| Compound | Space group | Functional | Lowest zone-center optical phonon frequency (negative if imaginary) [1/cm] |
|---|---|---|---|
| monoclinic Ru2GaP | #4 | GGA-PBEsol | 130.8 |
| Hf3S4Se2 | C2/m | PET-MAD-S 1.6+D3(BJ) (machine-learned potential) | 52.32 |
| orthorhombic ordered Mg0.8Cd0.2O | #71 | SevenNet-0 (machine-learned potential) | 81.59 |
| orthorhombic PtPdZn2 | #47 | PET-MAD-S 1.6 (machine-learned potential) | 98.06 |
| tetragonal Co2FeAl | #123 | GGA-PBE | 204.0 |
| tetragonal Ti2MnCo | #123 | GGA-PBEsol | 146.6 |
| trigonal Ag2In3 | #164 | MACE-MPA-0 (machine-learned potential) | 47.72 |
| rhombohedral In2CTe | #160 | GGA-PBE | 55.76 |